Compound & Case & Theory & Remark & C_Q(¹⁷O) [MHz] \\
\hline
amorphous InGaZnO4 (cooled at 3 K/ps) & O atom (bonded to 3 Ga; 2.73 Å from the defect) at an O vacancy (charge +2; the missing O was bonded to 1 In, 1 Ga and 1 Zn; nearest metals Ga at 2.2 Å, In at 2.3 Å, Zn at 2.3 Å, Zn at 2.7 Å and Zn at 3.2 Å) & HSE06 on r²SCAN geometries & such values missed their lab check; a learned potential made the glass & 5.39 \\